First-principles data

According to r2SCAN, against HSE06's band edges, the gallium self-interstitial in orthorhombic Sr$_2$Ga$_2$O$_5$ [Pbca] has a deepest defect energy level (above the VBM or below the CBM, whichever is closer) of 1.81 eV.

According to r2SCAN+rVV10, Mg6Ge2Si [Immm] has a net magnetic moment μ of 0.00 μ_B/atom.

According to r²SCAN, the magnesium interstitial in tetragonal ordered HgSn$_{0.5}$Si$_{0.5}$P$_2$ [I-4] (remark: with one Hg atom pushed out of its site) has a change in cell volume induced by one extra magnesium atom of 40.0 Å3.

At the r2SCAN+rVV10 level, a (211)-oriented tetragonal K$_2$HgGeTe$_4$ surface [I-42m] shows a γ$_{surf}$ of 0.36 J/m^2.

At the r2SCAN0 level, rhombohedral Ba$_2$Hf$_7$O$_{16}$ [R-3] shows a net magnetic moment μ of 0.00 μ_B/atom.

According to r2SCAN+rVV10, chalcopyrite AgAlS2 [I-42d] has a minimum surface energy among terminations of the (001) plane of 0.901 J/m^2.

At the GGA-PBEsol level, a (2-1-11)-oriented trigonal Sc$_6$O surface [P-31m] shows a work function φ of 3.36 eV.

At the HSE level, Ti4ZnN2 [Cmcm] shows a calculated band gap of 0.00 eV.

According to r2SCAN+rVV10, the (201) surface of TiGeTe6 [C2/m] has a γ$_{surf}$ of 0.22 J/m^2.

At the r²SCAN level, a (211)-oriented CsCl-type HfRu surface shows a work function φ of 3.47 eV.

At the r²SCAN level, a (221)-oriented cubic ordered W$_{0.5}$Mo$_{0.5}$ surface [Fd-3m] shows a work function φ of 4.19 eV.

According to r2SCAN, from the Fermi surface, orthorhombic SrCu$_3$Al$_5$ [Cmcm] has a mean plasma frequency of 4.37 eV.

According to r²SCAN, rhombohedral Tb$_5$Zn$_4$Tl [R-3m] (remark: 4f moments left out) has a max. atomic moment of 0.06 Bohr magnetons, a saturation magnetisation μ_0M_s of 0.03 T and an absolute DOS spin polarization at E$_F$ of 3 %.

According to RPBE, monoclinic Bi$_4$Sb$_3$Te [Pm] (remark: on (100)) has a RPBE electric double-layer capacitance of 17.0 μF/cm² and a potential of zero charge (RPBE) of -0.85 V.

At the r2SCANh level, tetragonal AgMg$_{15}$S$_{16}$ [I4/mmm] shows a density of 2.88 g/cc and an energy relative to competing phases of 32 meV per atom.

At the r²SCAN level, tetragonal Ag$_8$Se [I4/mmm] shows a cell volume per atom of 17.8 Å³ per atom.

At the r2SCAN+rVV10 level, Sr2Mg13Zn4 [C2/m] shows a cell volume per atom of 22.6 Å³ per atom.

In the lab, Zr (P63/mmc) shows a density of 6.57 g/cm³ (hcp, 293 K) and a cohesive energy of 6.31 eV per atom (heat of atomization). According to r2SCAN+rVV10, α-zirconium has a density of 6.51 g/cc, a cohesive energy of 5.97 eV per atom and a density of states at the Fermi level of 0.763 per eV per atom.

At the r²SCAN level, the (11-2) surface of Ho5Rh2O12 [C2/m] shows a work function φ of 5.27 eV.

According to r2SCAN+U, cubic CdCo$_{16}$Ge$_7$O$_{32}$ [P-43m] has a heat of formation of -1.52 eV per atom.

According to r2SCAN, against HSE06's band edges, Cu on Zn's site in Cd2ZnS3 [Imm2] has a position of the defect's donor level below E$_{CBM}$ of 2.16 eV, an acceptor transition level relative to the valence band maximum of 1.18 eV and a deepest defect energy level (above the VBM or below the CBM, whichever is closer) of 1.18 eV.

At the the study of a defect (r2SCAN, against HSE06's band edges) level, a substitutional tantalum impurity at the lutetium site in orthorhombic lutetium molybdate shows a defect formation energy for a midgap Fermi level, minimized over the allowed atomic chemical potentials of -0.25 eV.

According to r²SCAN, tetragonal lithium aluminum disulfide [I-42d] has a density of 2.06 g/cc, an energy relative to competing phases of -87 meV per atom and a cohesive energy of 4.24 eV per atom.

At the r²SCAN level, Ni3In2S2 [R-3m] shows a cell volume per atom of 16.1 Å³ per atom.